Simulation summary

## HfB<sub>2</sub> (P6/mmm), Ir solute, Δμ<sub>i</sub> ≤ 0 and vacancy E<sub>f</sub> ≥ 0 as the only bounds on the rich limits, no limits from other compounds
r2SCAN results
remark: this method missed its lab check; may not be converged with the cell's size; this route is in doubt
equilibrium activation energy Q for diffusion via Hf vacancies in the Hf-rich limit, measured from its lowest-energy site: 11.56 eV
equilibrium activation energy Q for diffusion via Hf vacancies in the B-rich limit, measured from its lowest-energy site: 5.89 eV

## monoclinic HfO<sub>2</sub> (P2<sub>1</sub>/c), defect pair of a W atom occupying a Hf lattice site and a Si atom occupying a Hf lattice site, charge -1, spin 1/2, about C1 symmetry, nucleus: O with 1 Si at 1.70 Å and 2 Hf at 2.13 Å, 5.72 Å from the atom with the most spin
HSE06 results
remark: may be spin-contaminated
¹⁷O A<sub>iso</sub>: 32.1 MHz
A<sub>dip</sub>(¹⁷O) (A∥ = A<sub>iso</sub> + 2A_dip): 7.75 MHz
quadrupolar coupling constant χ of oxygen-17: 2.65 MHz
electric field gradient asymmetry parameter: 0.78
local spin population from Voronoi analysis: -0.046 electrons
atomic s spin population ρ<sub>s</sub> (PAW sphere): -0.004 electrons